DFT results

Within transition-state theory on rev-vdW-DF2//r²SCAN+rVV10, bis(cyclopentadienyl)dimethylhafnium adsorbed on a full inhibitor layer of bis(dimethylamino)dimethylsilane (bound by SiMe2(NMe2)2 → SiC6H17N2* + ½ H2; 1.9 per nm²), less one molecule per cell, on bare Ru(0001) slab (simulation cell cross-section 1.57 nm²) (remark: not checked against measurements; with estimated vibrations) is found to have an Ea(molecular desorption, 250 °C) in the Arrhenius rate law of 1.44 eV, a log10 of the rate constant for non-dissociative desorption in s⁻¹ at 150 °C of 3.2, a log10 of the rate constant for non-dissociative desorption in s⁻¹ at 250 °C of 6.5 and a log10 of the rate constant for non-dissociative desorption in s⁻¹ at 350 °C of 8.7. The reaction F* + HfCl4 → Cl* + HfFCl3 at a full inhibitor layer of aniline (bound by aniline → aniline*; 3.3 per nm²) on amorphous HfO2 with 6.7 F per nm² (1.19 nm² cell) was studied in rev-vdW-DF2//r²SCAN+rVV10 (remark: not checked against measurements; one patch of a glass that a learned potential made; the slab has a lower form), where its final-state energy with products adsorbed, relative to reactants at infinite separation equals -0.44 eV and its E(separated products) − E(separated reactants) equals 0.01 eV. The reaction [C4H9S]* + HfCl4 → Cl* + [C4H9S]HfCl3 at a full inhibitor layer of butanethiol (bound by BuSH → C4H9S* + ½ H2; 5.6 per nm²), less one molecule per cell, on bare Cu(110) slab (1.08 nm² supercell, gas pressure 10 Pa) was studied in transition-state theory on rev-vdW-DF2//r²SCAN+rVV10 (remark: not checked against measurements; from a constrained structure, not a true saddle; the products lie above the transition state; the top may be a constrained point on the way into the layer; with estimated vibrations), where its Arrhenius Ea of the reaction from the adsorbed state at 250 °C equals 0.74 eV, its common logarithm of the forward reaction rate coefficient (per second, from the adsorbed state) at 250 °C equals 5.5 and its lg of the reactive collision probability at the surface at 250 °C equals -8.1. The reaction N-[C6H12BO2]* + Hf(NMe2)4 → N-Hf(NMe2)3* + [C6H12BO2]NMe2 (Hf(NMe2)4 = tetrakis(dimethylamido)hafnium) at a full inhibitor layer of pinacolborane (bound by HBpin + H* → BC6H12O2* + H2; 1.7 per nm²) on amorphous Si3N4 with 4.3 NH2 and 4.3 NH per nm² (1.16 nm² cell) was studied in r²SCAN+rVV10 (remark: one patch of a glass that a learned potential made; the slab has a lower form), where its Bader net atomic charge of the reacting B at the saddle point equals 2.30 e and its Bader net atomic charge of the reacting Hf at the saddle point equals 2.49 e.